DFT results

rev-vdW-DF2 run on Pt3 S2 Se4 in C2/m, No. 12, neutral vacant platinum site (next to 1 S and 5 Se), cell size N_atoms = 27 (remark: doubtful: the cell, or its vacuum, may be too small for this result) finished: DOS near E_F (about ±0.4 eV) = 0.263 states/eV per atom
DFT (PBE) run on cubic trivanadium silicide, neutral antisite silicon on the vanadium sublattice, cell size N_atoms = 32 (remark: doubtful: the average over energy may be far from the value at the Fermi level itself, and can even change the other way) finished: DOS near E_F (about ±0.4 eV) = 1.001 states/eV per atom
DFT (PBE) run on CuPt-ordered GaAs0.5Sb0.5, neutral antisite arsenic on the antimony sublattice, cell size N_atoms = 28 finished: DOS near E_F (about ±0.4 eV) = 0.044 states/eV per atom
WC run on Fe3 Ni1 P2 in Pmn21, No. 31 finished: DOS near E_F (about ±0.4 eV) = 0.696 states/eV per atom, spin polarization ratio near the Fermi energy = -42.16 %, maximum spin magnetic moment on a single atom = 1.537 μ_B
DFT (r2SCAN) run on As1 In4 P1 Sb2 in R3m, No. 160 (remark: doubtful) finished: DOS near E_F (about ±0.4 eV) = 0.040 states/eV per atom
DFT (r2SCAN) run on perovskite CaNiH3, magnesium dopant on a calcium site, sublattice concentration 1/8 (remark: doubtful) finished: DOS near E_F (about ±0.4 eV) = 0.168 states/eV per atom
revTPSS run on Ti2GaC MAX phase in P63/mmc, No. 194 finished: DOS near E_F (about ±0.4 eV) = 0.367 states/eV per atom
DFT (PBEsol) run on Co2 Sb1 in P4/nmm, No. 129, neutral antisite antimony on the cobalt sublattice (12-fold site), cell size N_atoms = 24 finished: DOS near E_F (about ±0.4 eV) = 1.264 states/eV per atom, maximum spin magnetic moment on a single atom = 0.889 μ_B
DFT (r2SCAN) run on As1 Br1 Cd1 Cu1, two-dimensional (2D) nanosheet finished: DOS near E_F (about ±0.4 eV) = 0.268 states/eV per atom
rev-vdW-DF2 run on C2 Hf1 Nb1 in P4/mmm, No. 123 finished: DOS near E_F (about ±0.4 eV) = 0.279 states/eV per atom
DFT (PBE) run on Cs1 O6 Os2 in I41/amd, No. 141, neutral vacant osmium site, cell size N_atoms = 36 (remark: doubtful: the average over energy may be far from the value at the Fermi level itself, and can even change the other way) finished: DOS near E_F (about ±0.4 eV) = 0.482 states/eV per atom
DFT (PBEsol) run on B2 Ga4 P5 Sb1 in P3m1, No. 156, mercury dopant on a gallium site (site 2 of 4), sublattice concentration 1/16 finished: DOS near E_F (about ±0.4 eV) = 0.100 states/eV per atom
DFT (PBE) run on O8 Ti3 V1 in C2/m, No. 12 (remark: doubtful) finished: DOS near E_F (about ±0.4 eV) = 0.276 states/eV per atom, spin polarization ratio near the Fermi energy = 90.24 %
DFT (PBE) run on S1 Se1 Ti1, arsenic dopant on a sulfur site in a sheet, As doping level: 25% (remark: doubtful: the average over energy may be far from the value at the Fermi level itself, and can even change the other way) finished: DOS near E_F (about ±0.4 eV) = 0.310 states/eV per atom
DFT (PBE) run on Ca2Pb3Sn3 in P-4m2 finished: DOS near E_F (about ±0.4 eV) = 0.459 states/eV per atom
GFN1-xTB (tight binding) run on TaW3Se8 in Pmm2, Bi substituting for Se (site 2 of 4), 6.25% Bi finished: DOS near E_F (about ±0.4 eV) = 0.216 states/eV per atom
DFT (PBE) run on Ti3AlN4 in P3m1, neutral N vacancy (site 3 of 4), 32-atom cell finished: DOS near E_F (about ±0.4 eV) = 0.552 states/eV per atom
DFT (PBEsol) run on ordered FeSn0.5Ge0.5 in P-6m2, No. 187 finished: DOS near E_F (about ±0.4 eV) = 0.821 states/eV per atom, spin polarization ratio near the Fermi energy = -40.36 %, maximum spin magnetic moment on a single atom = 1.572 μ_B
DFT (r2SCAN) run on trisilver arsenate in P-43n, No. 218, neutral native oxygen interstitial, cell size N_atoms = 32 finished: DOS near E_F (about ±0.4 eV) = 0.379 states/eV per atom
DFT (r2SCAN) run on HfTaNbC3 in P3m1 finished: DOS near E_F (about ±0.4 eV) = 0.272 states/eV per atom
DFT (r2SCAN) run on C1 Mo1 Si1 in I4mm, No. 107, arsenic dopant on a carbon site, sublattice concentration 1/9 finished: DOS near E_F (about ±0.4 eV) = 0.506 states/eV per atom
DFT-LDA run on C2 Nb1 Si1 in P63mc, No. 186 finished: DOS near E_F (about ±0.4 eV) = 0.387 states/eV per atom
DFT-LDA run on ordered Ti0.5Zr0.5N in P4/mmm, No. 123, neutral interstitial oxygen atom, cell size N_atoms = 32 finished: DOS near E_F (about ±0.4 eV) = 0.406 states/eV per atom
TPSS run on Cu3 Zn1 in P-6m2, No. 187 finished: DOS near E_F (about ±0.4 eV) = 0.290 states/eV per atom
DFT (r2SCAN) run on N7 Nb2 Ti5 in C2/m, No. 12, neutral vacant titanium site (site 1 of 3), cell size N_atoms = 42 finished: DOS near E_F (about ±0.4 eV) = 0.394 states/eV per atom
DFT (PBE) run on C2 Nb1 W1 in P-6m2, No. 187, selenium dopant on a carbon site (next to 3 Nb and 3 W), sublattice concentration 1/16 finished: DOS near E_F (about ±0.4 eV) = 0.332 states/eV per atom
optB88-vdW run on Mo1 S4 Ta1 in P-6m2, No. 187, arsenic dopant on a sulfur site (next to 3 Ta), As doping level: 6.25% finished: DOS near E_F (about ±0.4 eV) = 0.365 states/eV per atom
DFT (PBE) run on Al3 Co4 Fe1 in Im-3m, No. 229 finished: DOS near E_F (about ±0.4 eV) = 0.474 states/eV per atom, spin polarization ratio near the Fermi energy = 30.14 %, maximum spin magnetic moment on a single atom = 2.665 μ_B
DFT (r2SCAN) run on lanthanum monoxide in F-43m, No. 216 (remark: doubtful) finished: DOS near E_F (about ±0.4 eV) = 1.262 states/eV per atom
DFT (PBEsol) run on Mo1 Ti1 in Cmmm, No. 65, neutral vacant molybdenum site, cell size N_atoms = 32 finished: DOS near E_F (about ±0.4 eV) = 1.179 states/eV per atom
DFT (r2SCAN) run on Co3 Pd1 in Pmm2, No. 25, nickel dopant on a palladium site, sublattice concentration 1/8 finished: DOS near E_F (about ±0.4 eV) = 0.715 states/eV per atom, spin polarization ratio near the Fermi energy = -66.27 %, net spin magnetisation per cell = 46.83 μ_B, maximum spin magnetic moment on a single atom = 2.006 μ_B
DFT (r2SCAN) run on Ga3 Pt1 Y1 in I-4m2, No. 119, neutral antisite platinum on the gallium sublattice (5-fold site), cell size N_atoms = 25 finished: DOS near E_F (about ±0.4 eV) = 0.403 states/eV per atom